Ga4TeSeS2 (space group R3m)
functional: rVV10
lowest optical phonon at the zone centre (negative if imaginary): 18.91 cm⁻¹

tetragonal Ca₂SrHf₂O₇ (space group I4/mmm)
functional: rev-vdW-DF2
hole mass (harmonic mean over directions): 1.348 m_e